Simulation summary

Calculations on an O atom (neighbours Ga at 1.96 Å (which has 4 O), In at 2.19 Å (5 O), In at 2.21 Å (5 O), In at 2.25 Å (5 O); 2.71 Å from the defect) at an O vacancy (charge +2; the missing O was bonded to 2 In, 1 Ga and 1 Zn; nearest metals Ga at 2.1 Å, In at 2.2 Å, In at 2.7 Å, Zn at 2.9 Å and Ga at 3.1 Å) in a-InGaZnO4 (low density, 4.75 g/cc) (broadened by 1 eV, energy scale aligned to the experimental peak of ZnO) with r2SCAN with half a core hole (remark: such values missed their lab check; a learned potential made the glass; includes a lasting rearrangement of the glass) yield an onset of the O K-edge absorption (where the cross-section reaches 0.25 Mb) of 531.95 eV, a centroid of the O K-edge absorption (over 528 to 548 eV) of 538.65 eV, a peak energy of the O K-edge absorption (1st of 4 peaks) of 533.8 eV, a peak energy of the O K-edge absorption (2nd of 4 peaks) of 536.6 eV, a peak energy of the O K-edge absorption (3rd of 4 peaks) of 539.6 eV and a peak energy of the O K-edge absorption (4th of 4 peaks) of 545.4 eV.